Computed values

Q: What does r2SCAN+U give for orthorhombic AlCa2CrO5 (Ima2)?
A: The ΔE_f is -3.11 eV atom⁻¹.

Q: What does r2SCAN+rVV10 give for tetragonal AgInS4Si (I-4)?
A: The ΔE_f is -0.65 eV atom⁻¹.

Q: What does r²SCAN give for a (10-11)-oriented surface of hexagonal HgInMg (P-62m)?
A: The surface formation energy is 0.49 J/m^2.

Task: estimate the r²SCAN result for a (211)-oriented surface of zinc-blende magnesium selenide (F-43m).
Answer: surface formation energy 0.71 J/m^2

Q: What does r²SCAN give for orthorhombic CuGaGe2Y2 (Pmm2)?
A: The net spin moment is 0.00 μB per atom.

Task: estimate the HSE06 result for ilmenite-type MgSnO3 (R-3).
Answer: cell volume per atom 11.2 Å³ per atom

Q: What does HSEsol give for orthorhombic AlNO2Zn2 (Cmc2_1)?
A: The net spin moment is 0.00 μB per atom.

Task: estimate the HSE06 result for tetragonal HgMgP4Si2 (I-4).
Answer: valence band complexity factor N_v*K* from HSE06 1.8, m_h* in the lightest direction (HSE06) 0.79 m0, largest eigenvalue of the HSE06 hole effective mass tensor 0.83 m0, minimum vertical separation between the two highest valence bands near the VBM (HSE06) 0.09 eV, assured hole complexity factor calculated with the HSE06 hybrid functional 1.1 and assured m*_DOS,h (HSE06) 0.74 m0

Task: estimate the r²SCAN result for Sc4HfN4 (R-3m).
Answer: crystal density 5.92 g/cc, ΔE vs. competing phases 42 meV/atom, cohesion energy 6.54 eV atom⁻¹ and N(E_F) 0.36 per eV per atom

Q: What does HSE06 give for trigonal lithium zirconium chloride (P-31m)?
A: The computed direct gap E_g^dir is 4.74 eV.

Task: estimate the r²SCAN result for monoclinic C9Zr10 (C2/c).
Answer: modulus of elasticity in shear 158 GPa and Young modulus 377 GPa

Q: What does r2SCAN+rVV10 give for KCuS (Pnma) (gap: HSE06, wavelength: 589, thickness: 500)?
A: The computed Kane energy at the minimum direct band gap is 2.34 eV.